Computed values

Q: What does LDA on r2SCAN+rVV10 geometries give for a free-standing (100) film of 7 cation layers cut from rock salt (Fm-3m) MgO (3×3 cell, bare, doped with 1 Zn for Mg per 79 Å² cell, dopants in the second cation layer) (remark: not checked against measurements)?
A: The solution energy (taking up wurtzite ZnO and giving off rock-salt MgO) is 0.089 eV per Zn and the doping-induced change in the vacuum level difference (dopant-side surface minus opposite surface) is 0.01 eV.